{"compound": "NaTl2In3Br6", "space_group": "C2/m", "method": "r2SCAN+rVV10", "mean Bader charge (Na) [e]": 0.87, "mean Bader charge (Tl) [e]": 0.66, "mean Bader charge (In) [e]": 0.72, "mean Bader charge (Br) [e]": -0.72}
{"compound": "Sc3Cr2Mn7", "space_group": "C2, No. 5", "method": "r²SCAN", "mean Bader charge (Sc) [e]": 1.47, "mean Bader charge (Cr) [e]": -0.18, "mean Bader charge (Mn) [e]": -0.58}
{"compound": "SrCuTeO5", "space_group": "C2/c", "method": "r2SCAN+U", "mean Bader charge (Sr) [e]": 1.66, "mean Bader charge (Cu) [e]": 1.23, "mean Bader charge (Te) [e]": 3.45, "mean Bader charge (O) [e]": -1.27}
{"compound": "Ca2AgCoF8", "space_group": "Cmmm, No. 65", "method": "r2SCAN+U", "mean Bader charge (Ag) [e]": 1.05, "mean Bader charge (Ca) [e]": 1.69, "mean Bader charge (Co) [e]": 1.81, "mean Bader charge (F) [e]": -0.78}